{"formula": "second transition state in the aqueous cleavage of the Si-H bond of SiH2(SiH3)-H (a cluster model of silicon) by OH⁻ with N(CH3)4⁺", "case": "3 further explicit waters, etchant at 1 mol/L, its parts already together, associative path; at this point: Si-H breaks and H transfer", "xc": "ωB97M-V/SMD//B3LYP-D4", "Si-H Wiberg bond order (bond to the leaving group)": 0.22, "intrinsic atomic orbital charge on the central Si [e]": 0.76, "intrinsic atomic orbital charge on the leaving H [e]": -0.31}
{"formula": "the second transition state in the aqueous cleavage of the Si-H bond of Si-H at a corner of a ten-atom cage cut from silicon and capped with H, as on a (111) face (a cluster model of silicon) by water (helped by NH3)", "case": "3 further explicit waters, etchant at 1 mol/L, associative path; at this point: Si-H breaks", "xc": "ωB97M-V/SMD//B3LYP-D4", "Si-H Wiberg bond order (bond to the leaving group)": 0.18, "intrinsic atomic orbital charge on the central Si [e]": 0.53, "intrinsic atomic orbital charge on the leaving H [e]": -0.46}
{"formula": "the second transition state in the aqueous cleavage of the Si-H bond of Si(OSiH3)(SiH3)2-H (a cluster model of silicon's native oxide) by HF with H3O⁺", "case": "3 further explicit waters, etchant at 1 mol/L, its parts already together, associative path; at this point: H transfer", "xc": "ωB97M-V/SMD//B3LYP-D4", "Si-H Wiberg bond order (bond to the leaving group)": 0.90, "intrinsic atomic orbital charge on the central Si [e]": 0.69, "intrinsic atomic orbital charge on the leaving H [e]": -0.15}
{"formula": "intermediate in the aqueous cleavage of the Si-H bond of Si(OSiH3)2(SiH3)-H (a cluster model of silicon's native oxide) by HF2⁻", "case": "3 further explicit waters, etchant at 1 mol/L, associative path; at this point: adduct", "xc": "ωB97M-V/SMD//B3LYP-D4", "Si-H Wiberg bond order (bond to the leaving group)": 0.85, "intrinsic atomic orbital charge on the central Si [e]": 1.25, "intrinsic atomic orbital charge on the leaving H [e]": -0.21, "Si-F Wiberg bond order (new bond)": 0.38}
{"formula": "second transition state in the aqueous oxidation of the Si-H bond of SiH(GeH3)2-H (a cluster model of SiGe) by H2O2 with NH3", "case": "3 further explicit waters, etchant at 1 mol/L, its parts already together, multistep oxidation; at this point: H-O forms, Si-H breaks and O-O breaks", "xc": "ωB97M-V/SMD//B3LYP-D4", "Si-H Wiberg bond order (bond to the leaving group)": 0.53, "intrinsic atomic orbital charge on the central Si [e]": 0.59, "intrinsic atomic orbital charge on the leaving H [e]": -0.17}
{"formula": "first transition state in the aqueous cleavage of the Si-H bond of SiH(GeH3)2-H (a cluster model of SiGe) by water (helped by NH3)", "case": "3 further explicit waters, etchant at 1 mol/L, associative path; at this point: Si-O forms and H transfer", "xc": "ωB97M-V/SMD//B3LYP-D4", "Si-H Wiberg bond order (bond to the leaving group)": 0.93, "intrinsic atomic orbital charge on the central Si [e]": 0.39, "intrinsic atomic orbital charge on the leaving H [e]": -0.14, "Si-O Wiberg bond order (forming bond)": 0.19}
{"formula": "first transition state in the aqueous cleavage of the Si-H bond of Si(CH3)3-H (a cluster model of hydrogen-rich SiC or SiCO) by OH⁻", "case": "3 further explicit waters, etchant at 1 mol/L, associative path; at this point: Si-O forms", "xc": "ωB97M-V/SMD//B3LYP-D4", "Si-H Wiberg bond order (bond to the leaving group)": 0.74, "intrinsic atomic orbital charge on the central Si [e]": 1.24, "intrinsic atomic orbital charge on the leaving H [e]": -0.30, "Si-O Wiberg bond order (forming bond)": 0.19}
{"formula": "second transition state in the aqueous cleavage of the Si-H bond of SiH2(OH)-H by HF2⁻", "case": "3 further explicit waters, etchant at 1 mol/L, associative path; at this point: Si-H breaks and H transfer", "xc": "ωB97M-V/SMD//B3LYP-D4", "Si-H Wiberg bond order (bond to the leaving group)": 0.38, "intrinsic atomic orbital charge on the central Si [e]": 1.28, "intrinsic atomic orbital charge on the leaving H [e]": -0.30}
{"formula": "first transition state in the aqueous cleavage of the Si-H bond of Si(SiH3)3-H (a cluster model of silicon) by HF2⁻", "case": "4 further explicit waters, etchant at 1 mol/L, associative path; at this point: Si-F forms and 2 H transfers", "xc": "ωB97M-V/SMD//B3LYP-D4", "Si-H Wiberg bond order (bond to the leaving group)": 0.92, "intrinsic atomic orbital charge on the central Si [e]": 0.26, "intrinsic atomic orbital charge on the leaving H [e]": -0.13, "Si-F Wiberg bond order (forming bond)": 0.19}